First-principles data

* BaAuGe (space group P2_13), In_Au defect, 1 of 8 replaced: r2SCAN lattice constant a 6.983 Å, mean distance from the doped site to its 3 nearest neighbours 2.664 Å, change in volume per atom 1.869 %
* CaNi4O8 (space group R-3m), Si_O defect (site 1 of 2), 1 of 16 replaced: r2SCAN lattice constant a 5.672 Å, lattice constant c 16.22 Å